Simulation summary

| compound | system | method | remark | shortest Co-Si distance from the antisite atom [Å] | shortest Co-Co distance from the antisite atom [Å] | Bader charge of the Co antisite atom [e] | Hirshfeld magnetic moment of the Co antisite atom [μB] | Voronoi volume of the Co antisite atom [Å³] |
|---|---|---|---|---|---|---|---|---|
| substitutional Co on the Si site at the Si-terminated CoSi2(111)/β-Si3N4(0001) coincidence interface | most stable site, one antisite atom per 0.49 nm², matched at 4:1 surface cells, rotated by 0°, Si3N4 strained by -1.2% and -1.2% | DFT-r2SCAN | an idealized interface, with no sites tried inside the Si3N4 | 2.34 | 2.61 | -0.21 | 0.00 | 11.0 |
| Co substituting for Si at the coincidence interface of Si-terminated CoSi2(111) with bcc Ta(110) | most stable site, one antisite atom per 1.22 nm², matched at 5:8 surface cells, rotated by 24.7°, Ta strained by 0.5% and -1.5% | DFT-r2SCAN | an idealized interface, with no sites tried inside the Ta | 2.33 | 2.49 | -0.26 | 0.00 | 10.2 |